DFT-LDA run on La₃Ga₃Al (P1̄), neutral vacancy on the La sublattice (next to 7 Ga and 4 La), 28-atom simulation cell finished: mean density of states in a window of roughly ±0.4 eV centred on EF = 0.732 states/eV per atom
r2SCAN+D3(BJ)-ATM+SOC run on MgSnIn4S8 (R3m), Tl substituting for In (4-fold site), 1 in 8 finished: mean density of states in a window of roughly ±0.4 eV centred on EF = 0.104 states/eV per atom
TM run on Mg₂Sc₆C (Fm3̄m), neutral vacancy on the Mg sublattice, 36-atom simulation cell (remark: doubtful: the average over energy may be far from the value at the Fermi level itself, and can even change the other way) finished: mean density of states in a window of roughly ±0.4 eV centred on EF = 1.120 states/eV per atom
DFT (r2SCAN) run on SnGe₅Si₈ (R3m), neutral interstitial H atom, 42-atom simulation cell finished: mean density of states in a window of roughly ±0.4 eV centred on EF = 0.070 states/eV per atom
r2SCAN+SOC run on ordered Hf₁.₅Zr₀.₅Rh (P4/mmm) finished: mean density of states in a window of roughly ±0.4 eV centred on EF = 0.799 states/eV per atom
MS0 run on La₂Ir₄SbAs₃ (P4̄m2) finished: mean density of states in a window of roughly ±0.4 eV centred on EF = 0.502 states/eV per atom
BEEF-vdW run on Ag₅Cu₆Al (Cm), neutral vacancy on the Cu sublattice (site 5 of 6), 36-atom simulation cell finished: mean density of states in a window of roughly ±0.4 eV centred on EF = 0.289 states/eV per atom
OFR2 run on Hf₃Ta₂NbC₆ (P1̄), B replacing C (next to 3 Hf, 2 Nb and 1 Ta), substituted fraction x = 1/12 finished: mean density of states in a window of roughly ±0.4 eV centred on EF = 0.275 states/eV per atom
r2SCAN+rVV10 run on InCr₃VTe₈ (R3m), neutral vacancy on the Te sublattice (next to 2 Cr, 1 In and 1 V), 26-atom simulation cell finished: mean density of states in a window of roughly ±0.4 eV centred on EF = 0.356 states/eV per atom, near-EF spin polarization = 54.03 %, M_tot per cell = 20.16 μ_B, largest on-site spin moment = 3.365 μ_B
DFT (PBEsol) run on IrRh6Zn (P4/mmm), neutral Zn-on-Rh antisite (next to 2 Ir, 8 Rh and 2 Zn), 32-atom cell finished: mean density of states in a window of roughly ±0.4 eV centred on EF = 1.078 states/eV per atom
DFT (PBEsol) run on Au₃In₄Sn₂ (P3̄m1), neutral Au-on-Sn antisite, 36-atom simulation cell finished: mean density of states in a window of roughly ±0.4 eV centred on EF = 0.355 states/eV per atom
DFT (PBEsol) run on Y₃Pd₂ (R3̄) finished: mean density of states in a window of roughly ±0.4 eV centred on EF = 1.003 states/eV per atom